First-principles data

Task: estimate the HSE06 result for substitutional Sn neighboring substitutional S in elemental silicon (charge +1, spin 1/2, about C3v symmetry, nucleus: Si with 4 Si at 2.35 to 2.37 Å, 3.76 Å from the atom with the most spin, mean of 6 alike) (remark: probably depends on the cell's size; the isotropic part lacks core polarization).
Answer: eigenvalue of A(²⁹Si) closest to zero -13.3 MHz, median-magnitude eigenvalue of A(²⁹Si) -14.2 MHz and largest-magnitude principal value of the ²⁹Si hyperfine tensor -16.3 MHz

Q: What does HSE06 give for a Co substitutional on Si in zinc-blende carborundum (3C polytype, charge -1, spin 2, about D2d symmetry, nucleus: Si with 4 C at 1.85 to 1.90 Å, 3.07 Å from the atom with the most spin, mean of 4 alike) (remark: the isotropic part lacks core polarization)?
A: The eigenvalue of A(²⁹Si) closest to zero is -3.79 MHz, the median-magnitude eigenvalue of A(²⁹Si) is -4.06 MHz and the largest-magnitude principal value of the ²⁹Si hyperfine tensor is -6.05 MHz.

Q: What does HSE06 give for interstitial Ir in β-Si3N4 [P63/m] (charge 0, spin 1/2, about C1 symmetry, nucleus: Si with 4 N at 1.72 to 1.74 Å, 3.54 Å from the atom with the most spin) (remark: the isotropic part lacks core polarization)?
A: The eigenvalue of A(²⁹Si) closest to zero is 0.25 MHz, the median-magnitude eigenvalue of A(²⁹Si) is 2.96 MHz and the largest-magnitude principal value of the ²⁹Si hyperfine tensor is 3.69 MHz.

Task: estimate the HSE06 result for a C substitutional on N neighboring a B substitutional on Si in disilicon dinitride oxide [Cmc21] (charge -1, spin 1/2, about C1 symmetry, nucleus: Si with 1 O at 1.63 Å and 3 N at 1.70 to 1.74 Å, 4.2 Å from the atom with the most spin) (remark: the isotropic part lacks core polarization).
Answer: eigenvalue of A(²⁹Si) closest to zero -7.15 MHz, median-magnitude eigenvalue of A(²⁹Si) -7.27 MHz and largest-magnitude principal value of the ²⁹Si hyperfine tensor -9.26 MHz

Q: What does HSE06 give for a Pt substitutional on Si in zinc-blende Si0.5Ge0.5 (an ordered alloy, charge +1, spin 1/2, about C3v symmetry, nucleus: Si with 4 Ge at 2.40 Å, 7.92 Å from the atom with the most spin, mean of 3 alike) (remark: sensitive to the k-mesh; rough, as it's sensitive to the k-mesh; the isotropic part lacks core polarization)?
A: The eigenvalue of A(²⁹Si) closest to zero is -2.12 MHz, the median-magnitude eigenvalue of A(²⁹Si) is -2.24 MHz and the largest-magnitude principal value of the ²⁹Si hyperfine tensor is -5.89 MHz.

Task: estimate the HSE06 result for a Si substitutional on Hf neighboring a F substitutional on O in monoclinic hafnium(IV) oxide (charge 0, spin 1/2, on the O site with 3 Hf at a mean 2.08 Å, about C1 symmetry, nucleus: Si with 3 O at 1.68 to 1.72 Å, part of the defect and with the most spin) (remark: the isotropic part lacks core polarization).
Answer: eigenvalue of A(²⁹Si) closest to zero -1842 MHz, median-magnitude eigenvalue of A(²⁹Si) -1842 MHz and largest-magnitude principal value of the ²⁹Si hyperfine tensor -2013 MHz

Q: What does HSE06 give for a Si antisite on the Hf site neighboring a B substitutional on Si in hafnium(IV) silicate [I41/amd] (charge 0, spin 1/2, about C1 symmetry, nucleus: Si with 4 O at 1.57 to 1.67 Å, 3.25 Å from the atom with the most spin) (remark: a lower, rearranged state exists; the isotropic part lacks core polarization)?
A: The eigenvalue of A(²⁹Si) closest to zero is 0.85 MHz, the median-magnitude eigenvalue of A(²⁹Si) is 2.06 MHz and the largest-magnitude principal value of the ²⁹Si hyperfine tensor is 2.15 MHz.

Task: estimate the HSE06 result for a Si substitutional on Al neighboring a Be substitutional on Al in aluminium nitride (charge +1, spin 1/2, about Cs symmetry, nucleus: Si with 4 N at 1.77 to 1.78 Å, part of the defect, 4.97 Å from the atom with the most spin) (remark: the isotropic part lacks core polarization).
Answer: eigenvalue of A(²⁹Si) closest to zero -0.17 MHz, median-magnitude eigenvalue of A(²⁹Si) -0.23 MHz and largest-magnitude principal value of the ²⁹Si hyperfine tensor -1.25 MHz

Task: estimate the HSE06 result for a Si substitutional on Ga neighboring a Cd substitutional on Ga in gallium mononitride (charge +1, spin 1/2, about C1 symmetry, nucleus: Si with 4 N at 1.74 to 1.80 Å, part of the defect, 3.92 Å from the atom with the most spin) (remark: the isotropic part lacks core polarization).
Answer: eigenvalue of A(²⁹Si) closest to zero 1.07 MHz, median-magnitude eigenvalue of A(²⁹Si) 1.57 MHz and largest-magnitude principal value of the ²⁹Si hyperfine tensor 1.66 MHz

Task: estimate the HSE06 result for a Si substitutional on Ge neighboring an Al substitutional on Ge in alpha-quartz germanium(IV) oxide (charge 0, spin 1/2, about C1 symmetry, nucleus: Si with 4 O at 1.60 to 1.63 Å, part of the defect, 3.48 Å from the atom with the most spin) (remark: HSE06, which gave the structure, may spread the hole too far; the isotropic part lacks core polarization).
Answer: eigenvalue of A(²⁹Si) closest to zero 0.93 MHz, median-magnitude eigenvalue of A(²⁹Si) 1.90 MHz and largest-magnitude principal value of the ²⁹Si hyperfine tensor 1.98 MHz

Task: estimate the HSE06 result for an O monovacancy neighboring a F substitutional on O in zircon-type ZrSiO4 (charge -2, spin 1/2, about Cs symmetry, nucleus: Si with 4 O at 1.63 to 1.67 Å, 2.8 Å from the atom with the most spin) (remark: the isotropic part lacks core polarization).
Answer: eigenvalue of A(²⁹Si) closest to zero 3.01 MHz, median-magnitude eigenvalue of A(²⁹Si) 3.69 MHz and largest-magnitude principal value of the ²⁹Si hyperfine tensor 5.14 MHz

Q: What does HSE06 give for a S substitutional on O neighboring a C substitutional on Si in quartz (silicon(IV) oxide) [P3221] (charge -1, spin 1/2, about C1 symmetry, nucleus: Si with 4 O at 1.60 to 1.62 Å, 2.71 Å from the atom with the most spin) (remark: a lower, rearranged state exists; the isotropic part lacks core polarization)?
A: The eigenvalue of A(²⁹Si) closest to zero is -6.98 MHz, the median-magnitude eigenvalue of A(²⁹Si) is -7.06 MHz and the largest-magnitude principal value of the ²⁹Si hyperfine tensor is -12.7 MHz.